Crystal & Space group & Case & Method & Remark & Result \\
\hline
ordered Si$_{0.5}$Sn$_{0.5}$ & P6$_{3}$mc, No. 186 & (11-20) slab, 8.5 Å film, hydrogen-capped & MS2 & doubtful: it includes the strain energy of another functional's geometry & surface energy γ relative to the bulk crystal and gas-phase H$_{2}$ 0.208 J/m^2 \\
MgHgS2 & R3m & (11-20) surface, 6.2 Å film & HSE06@PBE & - & calculated bandgap 2.67 eV \\